Computed values

RPBE on r2SCAN geometries run on RuTi (Pm-3m), Cr migration by the vacancy mechanism, on Ti's site, paired with a vacancy of Ti (remark: the same calculation in r2SCAN missed its lab check; an upper bound) finished: diffusion activation energy at constant vacancy concentration = 2.41 eV
PBEsol on r2SCAN geometries run on cubic AlOs (Pm-3m), Cu diffusing by the vacancy mechanism, substitutional on the Os site, paired with V_Os (remark: the same calculation in r2SCAN missed its lab check; an upper bound) finished: diffusion activation energy at constant vacancy concentration = 2.90 eV
PBEsol on r2SCAN geometries run on tetragonal Si2W (I4/mmm), Re diffusing by the vacancy mechanism, substitutional on the W site, paired with V_W (remark: the same calculation in r2SCAN missed its lab check; may not be converged with the cell's size; a structure wasn't relaxed in its final electronic state; an upper bound) finished: diffusion activation energy at constant vacancy concentration = 6.82 eV
PBEsol on r2SCAN geometries run on Ni2Si (Pnma), Sc migration by the vacancy mechanism, on Ni's site, paired with a vacancy of Ni, axes b < a < c (remark: the same calculation in r2SCAN missed its lab check) finished: diffusion activation energy at constant vacancy concentration = 1.51 eV
RPBE on r2SCAN geometries run on HfN (Fm-3m), Os migration by the vacancy mechanism, on N's site, paired with a vacancy of N (remark: the same calculation in r2SCAN missed its lab check) finished: diffusion activation energy at constant vacancy concentration = 2.83 eV
RPBE on r2SCAN geometries run on hexagonal NbSi2 (P6_222), Li diffusing by the vacancy mechanism, substitutional on the Si site, paired with V_Si (remark: the same calculation in r2SCAN missed its lab check) finished: diffusion activation energy at constant vacancy concentration = 0.69 eV
optB86b-vdW on r2SCAN geometries run on W2C (P-31m), Li migration by the vacancy mechanism, on W's site, paired with a vacancy of W (remark: the same calculation in r2SCAN missed its lab check) finished: diffusion activation energy at constant vacancy concentration = 2.90 eV
optB86b-vdW on r2SCAN geometries run on Ti3SiC2 (P63/mmc), Mo migration by the vacancy mechanism, on Si's site, paired with a vacancy of Si (remark: the same calculation in r2SCAN missed its lab check) finished: diffusion activation energy at constant vacancy concentration = 0.88 eV
r2SCAN run on cubic CTi (Fm-3m), Sn diffusing by the vacancy mechanism, substitutional on the C site, paired with V_C (remark: this method missed its lab check) finished: diffusion activation energy at constant vacancy concentration = 2.78 eV
PBEsol on r2SCAN geometries run on cubic Al2Au (Fm-3m), Fe diffusing by the vacancy mechanism, substitutional on the Al site, paired with V_Al (remark: the same calculation in r2SCAN missed its lab check; a lower path may be missing) finished: diffusion activation energy at constant vacancy concentration = 0.82 eV
RPBE on r2SCAN geometries run on tetragonal IrO2 (P4_2/mnm), Pd diffusing by the vacancy mechanism, substitutional on the Ir site, paired with V_Ir (remark: the same calculation in r2SCAN missed its lab check; a structure wasn't relaxed in its final electronic state) finished: diffusion activation energy at constant vacancy concentration = 3.81 eV
PBEsol on r2SCAN geometries run on orthorhombic Si2Ti (Cmcm), Ag diffusing by the vacancy mechanism, substituting for Ti, with an Ti vacancy partner, cell setting a < c < b (remark: the same calculation in r2SCAN missed its lab check; an upper bound) finished: diffusion activation energy at constant vacancy concentration = 4.00 eV
r2SCAN run on tetragonal Al2Cu (I4/mcm), Nb diffusing by the vacancy mechanism, substitutional on the Al site, paired with V_Al (remark: this method missed its lab check) finished: diffusion activation energy at constant vacancy concentration = 0.80 eV
optB86b-vdW on r2SCAN geometries run on Ru2Al3 (I4/mmm), Sc migration by the vacancy mechanism, on Al's site, paired with a vacancy of Al (remark: the same calculation in r2SCAN missed its lab check; an upper bound) finished: diffusion activation energy at constant vacancy concentration = 1.08 eV
r2SCAN run on cubic CHf (Fm-3m), Li diffusing by the vacancy mechanism, substitutional on the Hf site, paired with V_Hf (remark: this method missed its lab check) finished: diffusion activation energy at constant vacancy concentration = 2.35 eV
r2SCAN run on cubic Al2Pt (Fm-3m), Nb diffusing by the vacancy mechanism, substitutional on the Al site, paired with V_Al (remark: this method missed its lab check) finished: diffusion activation energy at constant vacancy concentration = 1.11 eV
RPBE on r2SCAN geometries run on cubic Mo3Si (Pm-3n), Ta diffusing by the vacancy mechanism, substitutional on the Mo site, paired with V_Mo (remark: the same calculation in r2SCAN missed its lab check; an upper bound) finished: diffusion activation energy at constant vacancy concentration = 3.01 eV
optB86b-vdW on r2SCAN geometries run on tetragonal CNTi2 (I4_1/amd), Ga diffusing by the vacancy mechanism, ordered compound, not a random alloy, X_Ti–V_Ti pair (X = migrating atom) (remark: the same calculation in r2SCAN missed its lab check) finished: diffusion activation energy at constant vacancy concentration = 4.03 eV
r2SCAN run on Ni3Si (Pm-3m), Pd migration by the vacancy mechanism, on Ni's site, paired with a vacancy of Ni (remark: this method missed its lab check; an upper bound) finished: diffusion activation energy at constant vacancy concentration = 1.01 eV
optB86b-vdW on r2SCAN geometries run on cubic CNb (Fm-3m), Mg diffusing by the vacancy mechanism, substitutional on the Nb site, paired with V_Nb (remark: the same calculation in r2SCAN missed its lab check) finished: diffusion activation energy at constant vacancy concentration = 5.18 eV
optB86b-vdW on r2SCAN geometries run on ScAl (Pm-3m), Ru migration by the vacancy mechanism, starting from Ru on Sc's site and a vacancy of Sc, whose lowest pair has Ru moved to Al's site (remark: the same calculation in r2SCAN missed its lab check; the whole cell distorts, so it may depend on the cell's size; may not be converged with the cell's size; an upper bound) finished: diffusion activation energy at constant vacancy concentration = 1.22 eV
PBEsol on r2SCAN geometries run on cubic AlMo3 (Pm-3n), Ge diffusing by the vacancy mechanism, from substitutional Ge on the Mo sublattice plus an Mo vacancy, the most stable pair having Ge on an Al site (remark: the same calculation in r2SCAN missed its lab check; an upper bound) finished: diffusion activation energy at constant vacancy concentration = 1.75 eV
RPBE on r2SCAN geometries run on hexagonal NNb (P-6m2), Y diffusing by the vacancy mechanism, substitutional on the Nb site, paired with V_Nb (remark: the same calculation in r2SCAN missed its lab check) finished: diffusion activation energy at constant vacancy concentration = 2.21 eV
r2SCAN run on MoP (P-6m2), Rh migration by the vacancy mechanism, on P's site, paired with a vacancy of P (remark: this method missed its lab check; an upper bound) finished: diffusion activation energy at constant vacancy concentration = 1.55 eV
PBEsol on r2SCAN geometries run on tetragonal MoSi2 (I4/mmm), Fe diffusing by the vacancy mechanism, substitutional on the Mo site, paired with V_Mo (remark: the same calculation in r2SCAN missed its lab check; may not be converged with the cell's size; an upper bound) finished: diffusion activation energy at constant vacancy concentration = 5.99 eV
PBEsol on r2SCAN geometries run on cubic CZr (Fm-3m), Co diffusing by the vacancy mechanism, substitutional on the C site, paired with V_C (remark: the same calculation in r2SCAN missed its lab check) finished: diffusion activation energy at constant vacancy concentration = 1.53 eV
RPBE on r2SCAN geometries run on NbB2 (P6/mmm), Be migration by the vacancy mechanism, on Nb's site, paired with a vacancy of Nb (remark: the same calculation in r2SCAN missed its lab check) finished: diffusion activation energy at constant vacancy concentration = 4.62 eV
RPBE on r2SCAN geometries run on trigonal Al3Ni2 (P-3m1), Fe diffusing by the vacancy mechanism, substitutional on the Al site, paired with V_Al (remark: the same calculation in r2SCAN missed its lab check) finished: diffusion activation energy at constant vacancy concentration = 0.80 eV
PBEsol on r2SCAN geometries run on hexagonal B2Ti (P6/mmm), Mn diffusing by the vacancy mechanism, substitutional on the Ti site, paired with V_Ti (remark: the same calculation in r2SCAN missed its lab check; may not be converged with the cell's size) finished: diffusion activation energy at constant vacancy concentration = 5.34 eV
optB86b-vdW on r2SCAN geometries run on cubic NiSi2 (Fm-3m), Ag diffusing by the vacancy mechanism, from substitutional Ag on the Ni sublattice plus an Ni vacancy, the most stable pair having Ag on an Si site (remark: the same calculation in r2SCAN missed its lab check; an upper bound) finished: diffusion activation energy at constant vacancy concentration = 2.32 eV
r2SCAN run on hexagonal AlNTi2 (P6_3/mmc), Os diffusing by the vacancy mechanism, substitutional on the Al site, paired with V_Al (remark: this method missed its lab check) finished: diffusion activation energy at constant vacancy concentration = 1.05 eV
optB86b-vdW on r2SCAN geometries run on cubic AlRu (Pm-3m), Ca diffusing by the vacancy mechanism, substitutional on the Al site, paired with V_Al (remark: the same calculation in r2SCAN missed its lab check; an upper bound; the vacancy wasn't relaxed in its final electronic state) finished: diffusion activation energy at constant vacancy concentration = 2.81 eV